Formula; Space group; Case; Theory; Remark; Result
amorphous gallium zinc oxide with an atomic Ga:Zn ratio of 1:2; -; "O atom (bonded to 1 Ga and 3 Zn; 2.69 Å from the defect) at interstitial H (charge -1; as H on metal; nearest metals Zn at 1.6 Å, Zn at 2.0 Å, Zn at 2.4 Å, Ga at 2.5 Å and Ga at 2.9 Å)"; DFT-r2SCAN; "such values missed their lab check; a learned potential made the glass; usually not the lowest form at this charge; includes a lasting rearrangement of the glass"; "¹⁷O C_Q -2.38 MHz; asymmetry parameter of the nuclear quadrupole interaction 0.43"
(0001)-oriented α-Al2O3 with its surface hydroxylated to 15.3 bridging OH per nm²; -; Al atom (bonded to 3 C, and to O of the surface) of intact adsorbed Al2Me6, coverage 0.73 × 10¹⁴ cm⁻²; HSE06 ΔSCF on r2SCAN+rVV10 geometries; "not checked against measurements; partly dissociated, with a bond stretched by over 18%"; core-level Al 2p3/2 binding-energy shift (relative to Al bonded to 4 C in gaseous Al2Me6) -1.80 eV
amorphous oxide with a metal composition of In:Ga:Zn = 3:1:2; -; "O atom (bonded to 2 In and 1 Ga; 3.80 Å from the defect) at an O vacancy with one H 4.0 Å away (charge -1; as H on metal; the missing O was bonded to 2 In and 2 Zn; the metals nearest to the vacant site are In at 1.3 Å, In at 1.7 Å, In at 2.8 Å, Zn at 3.8 Å and Ga at 3.8 Å)"; DFT-r2SCAN; "not checked against measurements; a learned potential made the glass; metals trap two of the electrons, and in HSE06 such forms are almost never as stable as charge +1; without the cell's charged background, about 0.2 eV higher per unit of positive charge; with the core hole its sign may differ"; "initial-state O 1s core-level shift (CLS) from the mean O binding energy in the defect-free film -0.43 eV; initial-state O 1s core-level shift (CLS) from the same atom's binding energy in the pristine structure -0.45 eV"
V_O with 2 added H near the a-HfO2/a-SiO2 interface; -; within non-crystalline SiO2, 5.5 Å from interface no. 1; DFT-HSE06; "one site in one model; a metastable level; this method missed its lab check"; Fermi level above the amorphous HfO2 VBM at which charge states +1 and 0 have equal formation energy 0.56 eV
CH3CH(CH3)OH adsorbed on Mo(110) precovered with 1.1 PhMe per nm²; -; surface cell area 1.75 nm²; RPBE//rev-vdW-DF2; the same calculation in rev-vdW-DF2 missed its lab check on clean surfaces; binding energy to the surface (negative if bound) -0.06 eV
amorphous In-Ga oxide (In:Ga = 1:1); -; Ga atom (bonded to 4 O at 1.84 to 1.89 Å), defect-free, quenched sample 6; r2SCAN with semicore states; "such values missed their lab check; a learned potential made the glass"; C_Q(⁷¹Ga) 18.9 MHz
initially bare GaAs(110), after adsorbing 0.7 O per nm²; -; reaction H2O(g) → O(surface) + H2(g), 1.35 nm² cell; rev-vdW-DF2//r2SCAN+rVV10; "r2SCAN+rVV10 missed its lab check on metals; a rebuilt layer, which a real surface needn't reach"; mean differential reaction energy over the range from zero to this coverage 0.43 eV
amorphous oxide with a metal composition of In:Ga:Zn = 1:4:1; -; "In atom (bonded to 5 O; 3.93 Å from the defect) at an O vacancy (charge +2; the missing O was bonded to 3 Ga; nearest metals Ga at 2.4 Å, Ga at 2.7 Å, Ga at 2.9 Å, Ga at 3.3 Å and Ga at 3.5 Å)"; LAK on r2SCAN geometries; "such values missed their lab check, which had only other elements; a learned potential made the glass"; indium-115 quadrupolar coupling C_Q 111 MHz
an extra F atom in amorphous Hf41Si11N48; -; in one cell, at the most stable site, with nearby atoms Hf 2.08, Hf 2.17, N 2.58 Å away, without zero-point energy; PBEsol on rescaled r2SCAN geometries; "not checked against measurements; a learned potential made the glass"; dissolution energy per atom from gaseous F2 at the most stable site -4.39 eV
NH2- and NH-covered beta-phase Si3N4(0001) (6.0 and 6.0 per nm², respectively); -; Ti atom (bonded to 4 O, and to N of the surface) of intact adsorbed Ti(OMe)4, coverage 0.67 × 10¹⁴ cm⁻²; r2SCAN ΔSCF on r2SCAN+rVV10 geometries; "not checked against measurements; less sure for a transition metal in a compound"; initial-state part of the Ti 2p3/2 shift (relative to Ti bonded to 4 O in gaseous Ti(OMe)4) -0.23 eV
Ni3Si; Pm-3m; interstitial Ru (Ru_i) diffusion; DFT-r2SCAN; not checked against measurements; true interstitial energy above the ground-state configuration on a host lattice site 1.09 eV
amorphous oxide with a metal composition of In:Ga:Zn = 5:1:6; -; "O atom (bonded to 3 In and 1 Zn; 3.43 Å from the defect) at an O vacancy (charge 0; the missing O was bonded to 2 In and 2 Zn; nearest metals In at 1.6 Å, In at 1.9 Å, Zn at 2.3 Å, Zn at 2.7 Å and Zn at 2.9 Å)"; LAK on r2SCAN geometries; "such values missed their lab check; a learned potential made the glass; the sign means little, as η is near 1"; ¹⁷O C_Q -1.71 MHz